Simulation summary

With r²SCAN+rVV10, we obtain for a Cl atom (bonded to H, and to Hf of the surface; donating an H bond to O) of intact adsorbed HCl on (-111)-oriented monoclinic HfO₂ after surface hydroxylation (2.3 × 10¹⁴ terminal and 2.3 × 10¹⁴ bridging OH groups/cm²) (adsorbed at an areal density of 0.76/nm²) (remark: at best metastable, as a reacted form is lower) a length of the Cl–H bond of 1.32 angstrom, a Cl–Hf(surf) bond length of 3.02 angstrom, a hydrogen-bond distance from the donated H to the O acceptor of 1.93 angstrom and a perpendicular height above the outermost heavy atom of the adsorbate-free substrate of 1.0 angstrom.